Ti3PdO (space group I4/mcm) was studied in DFT-r2SCAN, where its states at the Fermi level equals 0.67 per eV per atom.
Within DFT-r2SCAN, orthorhombic bismuth rhodium oxide Bi₃RhO₇ (space group C222₁) is found to have a nearest neighbours (Rh–O) of 1.98 Å and a nearest neighbours (Bi–O) of 2.23 Å.